Calculated properties

1. Tl$_3$Cr$_2$SbSe$_6$ in C2/m, no. 12, 121Sb Mössbauer effect: r²SCAN+rVV10 isomeric shift of Sb referred to InSb -7.02 mm/s, Sb Mössbauer quadrupole coupling constant e²qQ 0.73 mm/s, zz component of the Sb electric-field-gradient tensor in its principal axis system -1.67 ×10²¹ V/m², electric field gradient asymmetry η at the antimony nucleus 0.42
2. Pd$_{15}$Bi$_4$Sb in P4/mmm, no. 123, 121Sb Mössbauer effect: r2SCAN meta-GGA isomeric shift of Sb referred to InSb 0.75 mm/s, Sb Mössbauer quadrupole coupling constant e²qQ 0.50 mm/s, zz component of the Sb electric-field-gradient tensor in its principal axis system -1.14 ×10²¹ V/m², electric field gradient asymmetry η at the antimony nucleus 0.00
3. Pd$_{13}$Sb$_2$ in P$\bar{1}$, no. 2, 121Sb Mössbauer effect: r2SCAN meta-GGA isomeric shift of Sb referred to InSb 1.41 mm/s, Sb Mössbauer quadrupole coupling constant e²qQ 2.29 mm/s, zz component of the Sb electric-field-gradient tensor in its principal axis system -5.21 ×10²¹ V/m², electric field gradient asymmetry η at the antimony nucleus 0.92
4. Zr$_5$Sb in Cmmm, no. 65, 121Sb Mössbauer effect: r2SCAN meta-GGA isomeric shift of Sb referred to InSb 2.52 mm/s, Sb Mössbauer quadrupole coupling constant e²qQ 0.46 mm/s, zz component of the Sb electric-field-gradient tensor in its principal axis system -1.04 ×10²¹ V/m², electric field gradient asymmetry η at the antimony nucleus 0.53
5. ZnInSb2 in I-42d, 121Sb Mössbauer spectrum: r²SCAN+rVV10 isomeric shift of Sb referred to InSb -0.09 mm/s, Sb Mössbauer quadrupole coupling constant e²qQ 2.98 mm/s, zz component of the Sb electric-field-gradient tensor in its principal axis system -6.79 ×10²¹ V/m², electric field gradient asymmetry η at the antimony nucleus 0.65
6. Rb$_3$InSb$_2$ in Ibam, no. 72, 121Sb Mössbauer effect: r²SCAN+rVV10 isomeric shift of Sb referred to InSb 0.42 mm/s, Sb Mössbauer quadrupole coupling constant e²qQ 11.21 mm/s, zz component of the Sb electric-field-gradient tensor in its principal axis system -25.6 ×10²¹ V/m², electric field gradient asymmetry η at the antimony nucleus 0.19
7. BiZrSbO$_6$ in P$\bar{3}$1c, no. 163, 121Sb Mössbauer effect: r2SCAN meta-GGA isomeric shift of Sb referred to InSb 8.13 mm/s, Sb Mössbauer quadrupole coupling constant e²qQ -1.22 mm/s, zz component of the Sb electric-field-gradient tensor in its principal axis system 2.79 ×10²¹ V/m², electric field gradient asymmetry η at the antimony nucleus 0.00
8. Ba2CuSbO6 in I4/mmm, 121Sb Mössbauer spectrum: r2SCAN meta-GGA isomeric shift of Sb referred to InSb 7.27 mm/s, Sb Mössbauer quadrupole coupling constant e²qQ 9.51 mm/s, zz component of the Sb electric-field-gradient tensor in its principal axis system -21.7 ×10²¹ V/m², electric field gradient asymmetry η at the antimony nucleus 0.00
9. K2USb2S6 in C2/m, 121Sb Mössbauer spectrum: r²SCAN+rVV10 isomeric shift of Sb referred to InSb -8.74 mm/s, Sb Mössbauer quadrupole coupling constant e²qQ 1.26 mm/s, zz component of the Sb electric-field-gradient tensor in its principal axis system -2.87 ×10²¹ V/m², electric field gradient asymmetry η at the antimony nucleus 0.84
10. Sr4PdBi2Sb2 in C2/m, 121Sb Mössbauer spectrum: r²SCAN+rVV10 isomeric shift of Sb referred to InSb 1.07 mm/s, Sb Mössbauer quadrupole coupling constant e²qQ -5.97 mm/s, zz component of the Sb electric-field-gradient tensor in its principal axis system 13.6 ×10²¹ V/m², electric field gradient asymmetry η at the antimony nucleus 0.31
11. PdSbO$_4$ in Pnc2, no. 30, 121Sb Mössbauer effect: r2SCAN meta-GGA isomeric shift of Sb referred to InSb 7.55 mm/s, Sb Mössbauer quadrupole coupling constant e²qQ 1.13 mm/s, zz component of the Sb electric-field-gradient tensor in its principal axis system -2.57 ×10²¹ V/m², electric field gradient asymmetry η at the antimony nucleus 0.42
12. Rb$_2$USb$_2$S$_6$ in C2/m, no. 12, 121Sb Mössbauer effect: r²SCAN+rVV10 isomeric shift of Sb referred to InSb -8.72 mm/s, Sb Mössbauer quadrupole coupling constant e²qQ 1.24 mm/s, zz component of the Sb electric-field-gradient tensor in its principal axis system -2.84 ×10²¹ V/m², electric field gradient asymmetry η at the antimony nucleus 0.46